DFT results

We ran LAK on r2SCAN geometries on the nearest metal to an H on metal at interstitial H (charge -1) in reduced-density amorphous InGaZnO4 (ρ = 5.24 g cm⁻³) (remark: such values missed their lab check; a learned potential made the glass; most sites probably have a lower form) and found that its site-averaged magnitude of the ⁷¹Ga NMR quadrupolar coupling C_Q (10 such Ga sites) is 25.7 MHz, its minimum magnitude of C_Q(⁷¹Ga) over 10 such Ga sites is 7.2 MHz, its maximum absolute ⁷¹Ga quadrupolar coupling constant C_Q among 10 sites where that atom is Ga is 46.4 MHz, its 1σ scatter in the magnitude of C_Q(⁷¹Ga) over 10 sites occupied by Ga is 12.3 MHz, its size of the quadrupole coupling C_Q of ⁷¹Ga (mean over the 5 sites where it's bonded to 3 O and 1 H) is 27.1 MHz and its size of the quadrupole coupling C_Q of ⁷¹Ga (mean over the 5 sites where it's bonded to 4 O and 1 H) is 24.3 MHz.